Computed values

Calculations on a F-for-O substitution in PbFCl-type europium oxychloride (1 in 8) with HSE06 (remark: doubtful: the run may have ended in a false, metastable or unconverged electronic or spin state) yield a density of states within about 0.4 eV of the Fermi energy of 0.278 states/eV per atom, a spin polarization near EF of 100 % and a maximum spin magnetic moment on a single atom of 6.157 μ_B.
Calculations on the Ba-Zn-In compound Ba5ZnIn2 (Pbam, #55) with HSE06 yield a calculated bandgap of 0.00 eV.
With PET-OMat-S (machine-learned potential), we obtain for HfZrN2 (P-6m2) an arithmetic mean of the Voigt and Reuss shear moduli of 140.5 GPa, a Young's modulus E in the Hill approximation of 352.0 GPa, an elastic tensor component C11 of 449.9 GPa, an elastic tensor component C12 of 144.1 GPa, an elastic tensor component C13 of 116.7 GPa and an elastic tensor component C33 of 479.0 GPa.
With PBEsol, we obtain for Mg4ScZn5 (P4/mmm) (remark: doubtful) a density of states within about 0.4 eV of the Fermi energy of 0.404 states/eV per atom.
With r2SCAN+rVV10, we obtain for monoclinic wolframite-type copper tungstate (P2/c, #13) (remark: not the ground state) a calculated maximum bandgap in the neighbourhood of the Fermi energy of 1.082 eV and a calculated highest occupied to lowest unoccupied eigenvalue gap of 0.565 eV. In the lab, CuWO4 (phase not stated) shows a band gap of 2.3 eV (approximate, n-type).
Calculations on a Cd-for-Ag substitution in La-Pt-Ag compound LaPt4Ag (F-43m, #216) (1 in 4) with r2SCAN-L yield a density of states within about 0.4 eV of the Fermi energy of 0.561 states/eV per atom.
With v2-sregTM, we obtain for a Nb-for-Ta substitution in ZrTaSe2Te2 (P-3m1, #164) (14.3% Nb) (remark: doubtful: the cells may differ in a second way, such as a distortion that only some of them made, so their differences needn't come from the stated change) a density of states within about 0.4 eV of the Fermi energy of 0.409 states/eV per atom.
Calculations on a Zn-for-In substitution (next to 1 As and 3 Sb) in InAlAsSb (R3m, #160) (1 in 8) with r2SCAN (remark: doubtful: the moment doesn't fit the electron count, so bands are partly filled on this k-mesh) yield a total magnetization of the cell of 0.558 μ_B and a maximum spin magnetic moment on a single atom of 0.057 μ_B.
Calculations on Ca3Cu2O4Br2 (I4/mmm) with r2SCAN+D3(BJ)-ATM yield a density of states within about 0.4 eV of the Fermi energy of 0.141 states/eV per atom.
Calculations on a neutral Sc-on-Cr antisite (site 2 of 2) in ScVCr2O6 (R3) (40-atom cell, from the pure elements) with HSE06 yield a formation energy of -3.17 eV.
Calculations on a W-for-Rh substitution in L12 TaRh3 (1 in 24) with r2SCAN yield an a-axis lattice constant of 3.873 angstrom, an avg. dopant–NN distance (12 neighbors) of 2.747 angstrom and a relative change in mean atomic volume of 0.679 %.
Calculations on NaHgPbSb (F-43m) with HSE06 yield a calculated highest occupied to lowest unoccupied eigenvalue gap of 0.067 eV.